DFT results

Compound  Space group  Theory  Result
Ti3SbS8  No. 166  r²SCAN+rVV10  zz component of the Ti electric-field-gradient tensor in its principal axis system 1.05 ×10²¹ V/m²; asymmetry parameter of the electric field gradient at Ti 1; magnitude of e²qQ/h at the Ti site 6.25 MHz; highest Ti NQR frequency 1.20 MHz; zz component of the Sb electric-field-gradient tensor in its principal axis system -3.74 ×10²¹ V/m²; asymmetry parameter of the electric field gradient at Sb 0.01
Ti-Rh-Ir compound Ti4RhIr2  No. 166  r2SCAN  zz component of the Rh electric-field-gradient tensor in its principal axis system -1.05 ×10²¹ V/m²; asymmetry parameter of the electric field gradient at Rh 0.00
BaSc4Si5O17  P21/m  r2SCAN  zz component of the Ba electric-field-gradient tensor in its principal axis system 11.3 ×10²¹ V/m²; asymmetry parameter of the electric field gradient at Ba 0.18; magnitude of e²qQ/h at the Ba site 64.7 MHz; highest Ba NQR frequency 32.5 MHz
magnesium germanide (Mg3Ge2)  No. 96  r2SCAN  zz component of the Ge electric-field-gradient tensor in its principal axis system 7.34 ×10²¹ V/m²; asymmetry parameter of the electric field gradient at Ge 0.22; magnitude of e²qQ/h at the Ge site 34.8 MHz; highest Ge NQR frequency 5.77 MHz
Sc-Hf-Co-Al compound ScHfCo2Al4  No. 38  r2SCAN  zz component of the Sc electric-field-gradient tensor in its principal axis system -3.95 ×10²¹ V/m²; asymmetry parameter of the electric field gradient at Sc 0.54; magnitude of e²qQ/h at the Sc site 21.0 MHz; highest Sc NQR frequency 4.37 MHz; zz component of the Hf electric-field-gradient tensor in its principal axis system -25.6 ×10²¹ V/m²; asymmetry parameter of the electric field gradient at Hf 0.59
calcium lanthanum yttrium arsenide (CaLa2YAs4)  No. 10  r²SCAN+rVV10  zz component of the Ca electric-field-gradient tensor in its principal axis system -0.10 ×10²¹ V/m²; asymmetry parameter of the electric field gradient at Ca 0.45; magnitude of e²qQ/h at the Ca site 0.102 MHz; highest Ca NQR frequency 0.021 MHz; zz component of the Y electric-field-gradient tensor in its principal axis system -0.28 ×10²¹ V/m²; asymmetry parameter of the electric field gradient at Y 0.62
La4BiTe7  P-4m2  r²SCAN+rVV10  zz component of the Bi electric-field-gradient tensor in its principal axis system -110 ×10²¹ V/m²; asymmetry parameter of the electric field gradient at Bi 0.00; magnitude of e²qQ/h at the Bi site 1121 MHz; highest Bi NQR frequency 187 MHz
Zr-Au-Ga compound Zr3Au4Ga2  No. 12  r2SCAN  zz component of the Ga electric-field-gradient tensor in its principal axis system 9.49 ×10²¹ V/m²; asymmetry parameter of the electric field gradient at Ga 0.16; magnitude of e²qQ/h at the Ga site 39.3 MHz; highest Ga NQR frequency 19.7 MHz